Calculated properties

r2SCAN run on monoclinic Sc-Ag-Zn compound Sc₆Ag₃Zn in P2₁/m finished: 3d-projected local density of states at the Fermi level per eV per scandium atom = 0.98, 4d-projected local density of states at the Fermi level per eV per silver atom = 0.062, 3d-projected local density of states at the Fermi level per eV per zinc atom = 0.015
r2SCAN run on tetragonal ordered Mg₀.₅Zn₀.₅Al in I4/mmm finished: 3d-projected local density of states at the Fermi level per eV per zinc atom = 0.014, 3p-projected local density of states at the Fermi level per eV per aluminum atom = 0.37
r2SCAN run on orthorhombic Ca-La-Ni-Al compound CaLaNi₂Al₄ in Amm2 finished: 3d-projected local density of states at the Fermi level per eV per calcium atom = 0.41, 5d-projected local density of states at the Fermi level per eV per lanthanum atom = 1.17, 4f-projected local density of states at the Fermi level per eV per lanthanum atom = 0.073, 3d-projected local density of states at the Fermi level per eV per nickel atom = 0.35, 3p-projected local density of states at the Fermi level per eV per aluminum atom = 0.45
r2SCAN run on orthorhombic Ni₃VTe₂Se₂ in Cmm2 finished: 3d-projected local density of states at the Fermi level per eV per nickel atom = 0.77, 3d-projected local density of states at the Fermi level per eV per vanadium atom = 0.43, 5s-projected local density of states at the Fermi level per eV per tellurium atom = 0.006, 5p-projected local density of states at the Fermi level per eV per tellurium atom = 0.37, 4p-projected local density of states at the Fermi level per eV per selenium atom = 0.27
r2SCAN run on NbRuGa in P-62m finished: 4d-projected local density of states at the Fermi level per eV per niobium atom = 0.71, 4d-projected local density of states at the Fermi level per eV per ruthenium atom = 0.40, 4s-projected local density of states at the Fermi level per eV per gallium atom = 0.015, 4p-projected local density of states at the Fermi level per eV per gallium atom = 0.16
r2SCAN run on orthorhombic Sr-Co-Ni compound SrCoNi in Imma finished: 4d-projected local density of states at the Fermi level per eV per strontium atom = 0.30, 3d-projected local density of states at the Fermi level per eV per nickel atom = 0.29, 3d-projected local density of states at the Fermi level per eV per cobalt atom = 0.74
r2SCAN run on tetragonal Ti-Ta-Ru compound TiTa₂Ru in I4/mmm finished: 3d-projected local density of states at the Fermi level per eV per titanium atom = 0.65, 5d-projected local density of states at the Fermi level per eV per tantalum atom = 0.57, 4d-projected local density of states at the Fermi level per eV per ruthenium atom = 0.26
r2SCAN run on La3GaSn2 in Pnma finished: 5d-projected local density of states at the Fermi level per eV per lanthanum atom = 0.69, 4f-projected local density of states at the Fermi level per eV per lanthanum atom = 0.049, 4s-projected local density of states at the Fermi level per eV per gallium atom = 0.054, 4p-projected local density of states at the Fermi level per eV per gallium atom = 0.17, 5s-projected local density of states at the Fermi level per eV per tin atom = 0.011, 5p-projected local density of states at the Fermi level per eV per tin atom = 0.16
r2SCAN run on rhombohedral Sr-Mg compound Sr₆Mg₇ in R3̄m finished: 4d-projected local density of states at the Fermi level per eV per strontium atom = 1.08
r2SCAN run on Y3RuPt2 in Cmmm finished: 4d-projected local density of states at the Fermi level per eV per yttrium atom = 0.36, 4d-projected local density of states at the Fermi level per eV per ruthenium atom = 0.71, 5d-projected local density of states at the Fermi level per eV per platinum atom = 0.23
r2SCAN run on GdCoGa2 in Cmmm finished: 5d-projected local density of states at the Fermi level per eV per gadolinium atom = 0.58, 4f-projected local density of states at the Fermi level per eV per gadolinium atom = 0.035, 3d-projected local density of states at the Fermi level per eV per cobalt atom = 0.84, 4s-projected local density of states at the Fermi level per eV per gallium atom = 0.012, 4p-projected local density of states at the Fermi level per eV per gallium atom = 0.34
r2SCAN run on La3InSn6 in Cmmm finished: 5d-projected local density of states at the Fermi level per eV per lanthanum atom = 0.42, 4f-projected local density of states at the Fermi level per eV per lanthanum atom = 0.12, 5s-projected local density of states at the Fermi level per eV per indium atom = 0.18, 5p-projected local density of states at the Fermi level per eV per indium atom = 0.19, 5s-projected local density of states at the Fermi level per eV per tin atom = 0.046, 5p-projected local density of states at the Fermi level per eV per tin atom = 0.42